{"formula": "Si(111) surface with each topmost Si atom bonded to one H atom", "case": "etch step (*Si)3Si(NH2) + HCl(g) → (*Si)2SiCl(NH2) + *SiH (HCl breaking the Si-Si back bond), 1.15 nm² slab model", "xc": "RPBE//r2SCAN+rVV10", "remark": "not checked against measurements", "binding energy of the reactant to the surface (negative if bound) [eV]": -0.09, "energy of reaction (infinitely separated reactants to product) [eV]": 0.69}
{"formula": "α-cristobalite SiO2(101) with 4.9 single silanols per nm²", "case": "reaction O-SiH3* + NH2 → O-SiH2* + NH3 (hydrogen abstraction by a radical; following O-H* + SiH3(NiPr2) → O-SiH3* + HNiPr2; the grafted Si is bonded to one O of the surface), 1.63 nm² cell", "xc": "HSE06-D3(BJ)//r2SCAN+rVV10", "remark": "not checked against measurements; no other adsorption site was searched", "initial-state adsorption energy ΔE_ads (negative if energetically favourable) [eV]": -0.47}